Simulation summary

layer of atomic H on the Ir(111) surface, 15.5 H atoms/nm²; rev-vdW-DF2 (remark: this method missed its lab check on pure metals); mean adsorption energy per H atom (H taken from gaseous ½ H2, negative if exothermic) -0.38 eV
layer of atomic H on the Mo(110) surface, 10.7 H atoms/nm²; rev-vdW-DF2 (remark: this method missed its lab check on pure metals); mean adsorption energy per H atom (H taken from gaseous ½ H2, negative if exothermic) -0.70 eV
layer of atomic H on the Ni/Si-terminated NiSi(111) surface, axes b < a < c, 10.4 H atoms/nm²; RPBE on rescaled rev-vdW-DF2 geometries (remark: the same calculation in rev-vdW-DF2 missed its lab check on pure metals; metastable, as a structure with two adatoms bonded lies lower); mean adsorption energy per H atom (H taken from gaseous ½ H2, negative if exothermic) -0.10 eV
layer of atomic H on the Rh(111) surface, 14.2 H atoms/nm²; BEEF-vdW on rescaled rev-vdW-DF2 geometries (remark: the same calculation in rev-vdW-DF2 missed its lab check on pure metals); mean adsorption energy per H atom (H taken from gaseous ½ H2, negative if exothermic) -0.28 eV
layer of atomic H on the Al/Ir-terminated IrAl(110) surface, 9.8 H atoms/nm²; BEEF-vdW on rescaled rev-vdW-DF2 geometries (remark: the same calculation in rev-vdW-DF2 missed its lab check on pure metals); mean adsorption energy per H atom (H taken from gaseous ½ H2, negative if exothermic) -0.41 eV
layer of atomic H on the Cu(111) surface, 15.8 H atoms/nm²; BEEF-vdW on rescaled rev-vdW-DF2 geometries (remark: the same calculation in rev-vdW-DF2 missed its lab check on pure metals); mean adsorption energy per H atom (H taken from gaseous ½ H2, negative if exothermic) 0.06 eV